Calculated properties

* HfB₂ (#191), Ag interstitial migration: optB86b-vdW on r2SCAN geometries (remark: not checked against measurements) E_int − E_min, with E_int for the true interstitial and E_min for the lowest-energy form, on a host site 3.72 eV